Simulation summary

Compound	Case	Theory	Result
wurtzite-type GaN with strontium substituted on 8.33% and germanium on 8.33% of the cation sites	no applied stress, one SQS realization with cell contents Ga40Sr4Ge4N48	r2SCAN+rVV10	effective coordination number of gallium 3.9; d_mean(Ga), bond length 1.950 angstrom; effective coordination number of strontium 4.0; d_mean(Sr), bond length 2.367 angstrom; effective coordination number of germanium 3.9; d_mean(Ge), bond length 1.897 angstrom
wurtzite GaN alloyed with Gd at 25% of the cation sites	no applied stress, one SQS realization with cell contents Ga36Gd12N48	r2SCAN+rVV10	effective coordination number of gallium 4.0; d_mean(Ga), bond length 1.967 angstrom; effective coordination number of gadolinium 4.0; d_mean(Gd), bond length 2.257 angstrom; effective coordination number of nitrogen 3.6; d_mean(N), bond length 1.999 angstrom